Simulation summary

| compound | symmetry | case | theory | remark | average electron effective mass [m_e] |
|---|---|---|---|---|---|
| ThZrTiO6 | Cm | +0.8% uniaxial strain along [100] | HSE06 | doubtful: the k-points may have missed a band edge, or a crossing of bands | 3.04 |
| orthorhombic Au$_2$PbSe$_4$Si | I222 | - | optB88-vdW | doubtful: it relaxed to a cell whose proportions differ from the given one's by over 8% | 0.41 |
| tetragonal BaF$_2$Li$_2$S$_2$Sr | P4mm | - | LDA | - | 0.56 |
| cubic CaHfNaNbO$_6$ | F$\bar{4}$3m | - | mBJ | - | 0.67 |
| tetragonal strontium tin oxide (Sr$_4$Sn$_3$O$_{10}$) | I4/mmm | biaxially strained by +1.6% in the (100) plane | PBEsol | - | 0.28 |
| monoclinic silver zinc gallium sulfide (AgZnGaS$_3$) | Cm | biaxially strained by +1% in the (001) plane | PBEsol | - | 0.14 |
| C14H6Mn2O6 | P-1 | at 3 GPa | LDA+U | doubtful | 5.54 |
| triclinic C$_{46}$H$_{54}$Si$_2$ | P$\bar{1}$ | - | mBEEF | doubtful | 4.97 |